Calculated properties

Q: What does r²SCAN give for orthorhombic SrPdZn₄ (space group Pmma)?
A: The density of states at the Fermi energy is 0.42 per eV per atom.

Q: What does r²SCAN give for NiPt2 (space group C2/m)?
A: The density of states at the Fermi energy is 0.75 per eV per atom.